Calculated properties

Crystal; Symmetry; System; Method; Ionization potential [eV]
silicon disulfide; P4₂/nmc; 2D form, 2 monolayers; rSCAN; 5.92
MgZnSe₂; R3m; (112̄0) face, 4.1 Å thick film; PBEsol+D3; 6.07